{"formula": "ScZr2Zn6(10-10) slab", "sg": "P6/mmm", "case": "thickness t = 12.8 Å", "xc": "HSE06", "density of states within about 0.2 eV of the Fermi level [states/eV per atom]": 0.724}
{"formula": "CoAgCu", "sg": "C2/m", "xc": "MACE-MPA-0 (machine-learned potential)", "remark": "without LO-TO splitting", "highest zone-center phonon frequency [cm-1]": 214}
{"formula": "LiMgPtSb", "sg": "F-43m", "case": "(110) surface, 4.6 Å film", "xc": "rMS-RPBEl", "remark": "doubtful: it includes the strain energy of another functional's geometry", "surface energy [J/m2]": 0.65}
{"formula": "BaSi2", "sg": "Pnma", "xc": "HSE06", "computed widest gap near the Fermi level [eV]": 1.215, "computed gap between filled and empty levels [eV]": 1.215, "experiment": "band gap = 1.3 eV (orthorhombic BaSi2 type, 300 K, indirect)"}
{"formula": "TiMn2O6", "sg": "P-31m", "case": "neutral O interstitial, simulation box of 27 atoms", "xc": "PBEsol", "remark": "not the ground state", "net spin moment of the cell [μB]": 18, "largest spin moment on one atom [μB]": 2.442}
{"formula": "Ti3Pd2(1 0 1) slab", "sg": "P4/mmm", "case": "thickness t = 5.6 Å", "xc": "PBEsol", "net magnetic moment [μB/atom]": 0.21}
{"formula": "Ti4Co7Ge6", "sg": "Im-3m", "case": "W atom occupying a Ti lattice site, 1 in every 8 substituted", "xc": "PBEsol", "substitution energy [eV]": 2.46}
{"formula": "ScRh6Ga5", "sg": "Cmmm", "xc": "HISS", "computed band gap [eV]": 0.00}
{"formula": "MgTa2Se4", "sg": "Pnnm", "xc": "r2SCAN", "bulk modulus [GPa]": 83}
{"formula": "MgY2S4", "sg": "Cmc21", "case": "neutral Mg vacancy, 28-atom cell, from the pure elements", "xc": "PBEsol", "formation energy [eV]": 5.44}
{"formula": "CoB2O4 (cobalt metaborate)", "sg": "C2/c", "xc": "PBEsol+SOC", "remark": "not the ground state", "largest spin moment on one atom [μB]": 2.600, "largest orbital moment on one atom, in size [μB]": 0.141}
{"formula": "KZnP(11-20) slab", "sg": "P6_3/mmc", "case": "thickness t = 4.0 Å", "xc": "HSE06", "electron affinity [eV]": 1.29}